r2SCAN meta-GGA run on CrMn in Pm-3m, #221 finished: local magnetic moment on Cr = -2.89 Bohr magnetons, local magnetic moment on Mn = 3.72 Bohr magnetons
r2SCAN meta-GGA run on SmAuGe in P63mc, #186 finished: real part ε1 of the complex permittivity for 633 nm light = -7.1, Im(ε) at 633 nm = 34